| compound | system | method | isotropic ¹⁷O hyperfine coupling a [MHz] | axial ¹⁷O hyperfine coupling b (A∥ = a + 2b) [MHz] | quadrupole coupling eQVzz/h of ¹⁷O [MHz] | field-gradient asymmetry η | net spin on the atom (in its Voronoi cell) [electrons] | net p spin on the atom (in its PAW sphere) [electrons] |
|---|---|---|---|---|---|---|---|---|
| monoclinic ZrO2 | Ti–Si defect pair (Ti(Zr)–Si(Zr)), charge -1, spin 1/2, about C1 symmetry, nucleus: O with 1 Si at 1.65 Å, 1 Ti at 2.03 Å and 1 Zr at 2.10 Å, 2.03 Å from the atom with the most spin | DFT-HSE06 | 2.69 | -1.07 | 2.02 | 0.50 | 0.007 | -0.003 |